GaZnLa (P6₃/mmc, #194) by HSE06 hybrid DFT → DOS near E_F (about ±0.2 eV) 0.340 states/eV per atom
Hf3TaP4 (P3m1) by r2SCAN meta-GGA → DOS near E_F (about ±0.2 eV) 0.305 states/eV per atom
PtMnYP₂ (I4̄m2, #119) by HSE06 hybrid DFT → DOS near E_F (about ±0.2 eV) 0.263 states/eV per atom
NiPt₃MnFe (P4mm, #99), at 4 GPa by DFT (PBEsol) (remark: not the ground state) → DOS near E_F (about ±0.2 eV) 1.341 states/eV per atom, spin polarisation of the electronic states near the Fermi level 17.67 %, largest single-site spin moment (m_max) 2.769 μB, orbital contribution to the magnetic moment of the most magnetic element 0.058 μB
Pt2Cu3Al2 (R3m) by SOGGA11 → DOS near E_F (about ±0.2 eV) 0.420 states/eV per atom
AsSb₂Te₄ (R3̄m, #166) by HSE06 hybrid DFT → DOS near E_F (about ±0.2 eV) 0.437 states/eV per atom
tantalum disulphide, atomically thin sheet, -2.4% uniaxial strain in its plane, at right angles to a shortest lattice vector by WC → DOS near E_F (about ±0.2 eV) 0.748 states/eV per atom
Li₂Pd₅Sb (I4/mmm, #139), on the lattice of Pd5Cu2Sb by vdW-DF-cx → DOS near E_F (about ±0.2 eV) 0.395 states/eV per atom
elemental bromine (I4/mmm, #139) by PBEsol+D3(BJ) → DOS near E_F (about ±0.2 eV) 0.403 states/eV per atom, mean Fermi velocity ⟨v_F⟩ 13.32 10⁵ m/s, relative total energy (Cmce phase taken as zero) 120.6 meV atom⁻¹
TaHfSeTe₃ (Pm, #6), +2% biaxial strain in the (001) plane by DFT-LDA → DOS near E_F (about ±0.2 eV) 0.514 states/eV per atom
NiAs-type ScTe (P63/mmc), -2.4% uniaxial strain along [11-20], other dimensions held by MS2 → DOS near E_F (about ±0.2 eV) 0.741 states/eV per atom, strain-induced change in total energy 5.329 meV atom⁻¹, σ (uniaxial, tension positive) -2.385 GPa
Co2Ru2NiAg (Amm2) by BEEF-vdW → DOS near E_F (about ±0.2 eV) 1.321 states/eV per atom, spin polarisation of the electronic states near the Fermi level -19.81 %, largest single-site spin moment (m_max) 1.455 μB